PBEsol run on TaNb3W4 (space group I4mm) finished: electronic DOS in a window of about ±0.4 eV centered on the Fermi energy = 0.656 states/eV per atom, enthalpy of mixing ΔH_mix from the P4/nmm end members NbW and TaW = -0.181 meV atom⁻¹
rev-vdW-DF2 run on Hf5Si3 (space group P-31m), lanthanum-for-hafnium substitution (LaHf) (15-fold site), 1 in 30 finished: electronic DOS in a window of about ±0.4 eV centered on the Fermi energy = 0.485 states/eV per atom
optB88-vdW run on SrRh2O6 (space group P-31m), nickel-for-rhodium substitution (NiRh), 1 in 6 finished: electronic DOS in a window of about ±0.4 eV centered on the Fermi energy = 0.685 states/eV per atom, spin polarization ratio near the Fermi energy = -4.52 %, cell spin magnetic moment = 3.272 Bohr magnetons, largest on-site spin moment = 0.531 Bohr magnetons
GAM run on Mg2FeRh4Ge (space group P4/mmm) finished: electronic DOS in a window of about ±0.4 eV centered on the Fermi energy = 0.307 states/eV per atom, spin polarization ratio near the Fermi energy = -18.64 %, largest on-site spin moment = 3.404 Bohr magnetons
r²SCAN+D3(BJ) run on Ti8CN4 (space group R-3m), neutral argon interstitial (Ar_i), 26-atom cell finished: electronic DOS in a window of about ±0.4 eV centered on the Fermi energy = 0.519 states/eV per atom
BEEF-vdW run on NiCu8Al3 (space group C2), gold-for-copper substitution (AuCu) (site 5 of 5), 1 in 32 finished: electronic DOS in a window of about ±0.4 eV centered on the Fermi energy = 0.344 states/eV per atom
PBEsol run on Y2Sc4Ge3O2 (space group I4/mmm), silicon-for-germanium substitution (SiGe) (9-fold site), 8.33% Si finished: electronic DOS in a window of about ±0.4 eV centered on the Fermi energy = 0.513 states/eV per atom
optPBE-vdW run on TaCo (space group P63/mmc), neutral tantalum-on-cobalt antisite (TaCo), 36-atom cell finished: electronic DOS in a window of about ±0.4 eV centered on the Fermi energy = 1.100 states/eV per atom
r2SCAN run on ZrAg2In (space group P4mm), neutral indium-on-zirconium antisite (InZr), 32-atom cell finished: electronic DOS in a window of about ±0.4 eV centered on the Fermi energy = 0.485 states/eV per atom
OFR2 run on Hf6PtIn2 (space group P-62m), neutral indium-on-hafnium antisite (InHf) (14-fold site), 27-atom cell finished: electronic DOS in a window of about ±0.4 eV centered on the Fermi energy = 0.820 states/eV per atom
r2SCAN run on Si2GeSn (space group R-3m), cobalt-for-silicon substitution (CoSi) (next to 3 Ge and 1 Sn), 1 in 16 finished: electronic DOS in a window of about ±0.4 eV centered on the Fermi energy = 0.152 states/eV per atom
r²SCAN+SOC run on K2NbSnO6 (space group Fm-3m), arsenic-for-tin substitution (AsSn), 1 in 4 finished: electronic DOS in a window of about ±0.4 eV centered on the Fermi energy = 0.408 states/eV per atom
r2SCAN run on SrFe2P4 (space group I4/mmm), zinc-for-iron substitution (ZnFe), 1 in 8 finished: electronic DOS in a window of about ±0.4 eV centered on the Fermi energy = 0.400 states/eV per atom, spin polarization ratio near the Fermi energy = -9.08 %, cell spin magnetic moment = 8.154 Bohr magnetons, largest on-site spin moment = 1.512 Bohr magnetons
r2SCAN run on MnFeZnAl (space group Pmmm) finished: electronic DOS in a window of about ±0.4 eV centered on the Fermi energy = 0.522 states/eV per atom, spin polarization ratio near the Fermi energy = -36.65 %, Hill-averaged shear modulus G_H = 66.33 GPa, VRH-averaged elastic modulus E = 166.8 GPa, largest on-site spin moment = 3.334 Bohr magnetons, enthalpy of mixing ΔH_mix from the P4/mmm end members Fe2ZnAl and Mn2ZnAl = -12.66 meV atom⁻¹
r2SCAN run on Zr6NO2 (space group Pnnm), neutral N vacancy, 36-atom cell finished: electronic DOS in a window of about ±0.4 eV centered on the Fermi energy = 0.535 states/eV per atom
HSE06 run on In9GaSn2 (space group P4/mmm) finished: electronic DOS in a window of about ±0.4 eV centered on the Fermi energy = 0.433 states/eV per atom
PBEsol run on Ba2Sr2Cu (space group P4/mmm), gold-for-copper substitution (AuCu), 25% Au finished: electronic DOS in a window of about ±0.4 eV centered on the Fermi energy = 1.091 states/eV per atom
rVV10 run on HgGeTe (space group P3m1), gallium-for-mercury substitution (GaHg), 25% Ga finished: electronic DOS in a window of about ±0.4 eV centered on the Fermi energy = 0.313 states/eV per atom
PBEsol run on TaNb3Co4 (space group Pm) finished: electronic DOS in a window of about ±0.4 eV centered on the Fermi energy = 0.780 states/eV per atom, enthalpy of mixing ΔH_mix from the Cmcm end members TaCo and NbCo = 0.168 meV atom⁻¹
PBEsol run on TiWRu3Co3 (space group P-4m2), neutral Co-on-Ru antisite (next to 6 Co, 2 Ru, 2 Ti and 2 W), 32-atom cell finished: electronic DOS in a window of about ±0.4 eV centered on the Fermi energy = 1.117 states/eV per atom
HSE06 run on Hf2ZrNbN4 (space group R-3m) (remark: doubtful) finished: electronic DOS in a window of about ±0.4 eV centered on the Fermi energy = 0.295 states/eV per atom
r²SCAN+rVV10 run on TaNbN2 (space group P-3m1), neutral niobium vacancy (VNb), 36-atom cell finished: electronic DOS in a window of about ±0.4 eV centered on the Fermi energy = 0.317 states/eV per atom
PBEsol run on Ba5La3S8 (space group R-3m), strontium-for-barium substitution (SrBa) (site 2 of 3), 1 in 10 finished: electronic DOS in a window of about ±0.4 eV centered on the Fermi energy = 0.333 states/eV per atom
r2SCAN run on WMoRuRh (space group Pmmm), neutral ruthenium-on-tungsten antisite (RuW), 32-atom cell finished: electronic DOS in a window of about ±0.4 eV centered on the Fermi energy = 0.731 states/eV per atom
BEEF-vdW run on Ba3Sr2Pd (space group Immm), In substituting for Pd, 25% In finished: electronic DOS in a window of about ±0.4 eV centered on the Fermi energy = 1.239 states/eV per atom
r²SCAN-L run on SrLaRh2N2 (space group P-4m2), neutral N vacancy, 24-atom cell finished: electronic DOS in a window of about ±0.4 eV centered on the Fermi energy = 0.600 states/eV per atom
PBEsol run on Ti3TaAl4 (space group C2/m), gallium-for-aluminum substitution (GaAl) (site 1 of 2), 1 in 16 finished: electronic DOS in a window of about ±0.4 eV centered on the Fermi energy = 0.752 states/eV per atom
r²SCAN+SOC run on Sr2Rh3PdGe4 (space group P-4m2), neutral rhodium-on-germanium antisite (RhGe) (site 3 of 3), 30-atom cell finished: electronic DOS in a window of about ±0.4 eV centered on the Fermi energy = 0.571 states/eV per atom
HSE12s run on Sr2Au3Al6 (space group P31m), lanthanum-for-strontium substitution (LaSr), 1 in 6 finished: electronic DOS in a window of about ±0.4 eV centered on the Fermi energy = 0.353 states/eV per atom
HSE06 run on Zr4FeCo (space group I422), neutral iron vacancy (VFe), 24-atom cell finished: electronic DOS in a window of about ±0.4 eV centered on the Fermi energy = 0.752 states/eV per atom
rVV10 run on Ru2ZnO6 (space group P42/mnm), Ir substituting for Ru, 1 in 8 (remark: doubtful: the average over energy may be far from the value at the Fermi level itself, and can even change the other way) finished: electronic DOS in a window of about ±0.4 eV centered on the Fermi energy = 0.587 states/eV per atom
MS-B86bl run on PdNi2Si3 (space group P4mm), antimony-for-silicon substitution (SbSi) (site 1 of 6), 1 in 24 finished: electronic DOS in a window of about ±0.4 eV centered on the Fermi energy = 0.330 states/eV per atom